formula & space group & theory & remark & mixing energy relative to BaTiO$_3$ and SrTiO$_3$ in the R3m structure [meV/atom] \\
\hline
BaSrTi$_2$O$_6$ (BST 50/50) & No. 160 & HSE06 & doubtful: it includes the strain energy of another functional's geometry & 8.408 \\